DFT results

When Ge substituting for Si at the C-core basal-plane 90° Shockley partial in SiC (P63mc) (4H polytype, Burgers vector 1/3⟨1-100⟩, line along ⟨11-20⟩, glide plane (0001), core structure: glide set, with the double-period reconstruction, one defect per 12.3 Å of line) is calculated with dielectric-dependent r2SCAN hybrid on r2SCAN geometries (remark: the same calculation in r2SCAN missed its lab check in Si), the Eb to the dislocation (q = 0, Eb > 0 attractive) is 0.28 eV.
When substitutional O on the As site at the As core of the undissociated 60° dislocation in GaAs (F-43m) (Burgers vector 1/2⟨110⟩, line along ⟨110⟩, glide plane (111), core structure: glide set, with a 5/7 ring and a single period, one defect per 16.0 Å of line) is calculated with HSE06 on r2SCAN geometries (remark: the same calculation in r2SCAN missed its lab check in Si; the core shifts or is rebuilt, so it depends on the defects' spacing; includes the potential of a charged line, which depends on the cell), the Eb to the dislocation (q = +1, Eb > 0 attractive) is 1.86 eV and the Eb to the dislocation (q = -1, Eb > 0 attractive) is 2.06 eV.
We ran r2SCAN meta-GGA on palladium interstitial at the 30° Shockley partial in Ge (Fd-3m) (Burgers vector 1/6⟨112⟩, line along ⟨110⟩, glide plane (111), core structure: glide set, with its core atoms paired along the line, one defect per 16.1 Å of line) (remark: this method missed its lab check in Si) and found that its Eb to the dislocation (q = 0, Eb > 0 attractive) is 0.77 eV.
When interstitial Zr at the perfect 60° dislocation in Si (Fd-3m) (Burgers vector 1/2⟨110⟩, line along ⟨110⟩, glide plane (111), core structure: glide set, with a 5/7 ring and its core atoms paired along the line, one defect per 15.4 Å of line) is calculated with dielectric-dependent r2SCAN hybrid on r2SCAN geometries (remark: the same calculation in r2SCAN missed its lab check), the Eb to the dislocation (q = +1, Eb > 0 attractive) is 1.51 eV.
We ran HSE06 on r2SCAN geometries on interstitial Cu at the P core of the 90° Shockley partial in InP (F-43m) (Burgers vector 1/6⟨112⟩, line along ⟨110⟩, glide plane (111), core structure: glide set, with the double-period reconstruction, one defect per 16.7 Å of line) (remark: the same calculation in r2SCAN missed its lab check in Si; includes the potential of a charged line, which depends on the cell) and found that its defect–dislocation binding energy at EF = EV + 0.55 eV, positive for attraction is 0.06 eV and its defect–dislocation binding energy at EF = EV + 1.35 eV, positive for attraction is 1.80 eV.
We ran dielectric-dependent r2SCAN hybrid on r2SCAN geometries on C on Al's site at the threading screw (c-type) dislocation in AlN (P63mc) (Burgers vector [0001], line along [0001], lowest core structure found, one defect per 10.0 Å of line) (remark: the same calculation in r2SCAN missed its lab check in Si) and found that its Eb to the dislocation (q = +1, Eb > 0 attractive) is 6.00 eV.
When copper interstitial at the Al-core 30-degree Shockley partial in AlAs (F-43m) (Burgers vector 1/6⟨112⟩, line along ⟨110⟩, glide plane (111), core structure: glide set, with its core atoms paired along the line, one defect per 16.1 Å of line) is calculated with r2SCAN meta-GGA (remark: this method missed its lab check in Si; includes the potential of a charged line, which depends on the cell), the defect–dislocation binding energy at EF = EV + 0.69 eV, positive for attraction is 0.50 eV and the defect–dislocation binding energy at EF = EV + 1.4 eV, positive for attraction is 0.50 eV.